Q: What does HSE06 give for the (100) surface of Ir8Rh (space group I4/mmm) (4.1 Å film)?
A: The electronic DOS in a window of about ±0.2 eV centered on the Fermi energy is 1.059 states/eV per atom.

Q: What does HSE06 give for a Cl-for-S substitution (Cl_S) (site 1 of 4) in CsCrP2S7 (space group C2, #5) (1 in 28)?
A: The ΔE_sub is 0.61 eV.

Q: What does HSE06 give for a Bi-for-Cd substitution (Bi_Cd) in Cd2HgO3 (space group R-3m, #166) (1 in 8)?
A: The calculated largest spacing between adjacent energy levels near the Fermi level is 1.301 eV and the calculated HOMO-LUMO gap is 0.000 eV.

Task: estimate the MACE-MPA-0 (machine-learned potential) result for a Sb-for-Te substitution (Sb_Te) in Rb2Cu2TiTe4 (space group C222, #21) (1 in 16).
Answer: ΔE_sub 1.39 eV

Q: What does BEEF-vdW give for a N-for-O substitution (N_O) (site 3 of 6) in CdSn3Zn2O6 (space group Pm, #6) (1 in 12)?
A: The calculated largest spacing between adjacent energy levels near the Fermi level is 0.491 eV and the calculated HOMO-LUMO gap is 0.000 eV.

Q: What does optB88-vdW give for Ta2NbRu3GeSi2 (space group Amm2, #38)?
A: The electronic DOS in a window of about ±0.4 eV centered on the Fermi energy is 0.660 states/eV per atom.

In experiments on MnAl2O4 (Fd-3m), the formation enthalpy is -2100.4 kJ/mol (cubic, 298 K).
Task: estimate the SCAN result for MnAl2O4 spinel (space group Fd-3m) (remark: not the ground state).
Answer: E_form -3.02 eV per atom

Q: What does r2SCAN give for the (001) surface of PdAu2Sn2 (space group C2/c) (13.1 Å film)?
A: The work function φ is 4.57 eV.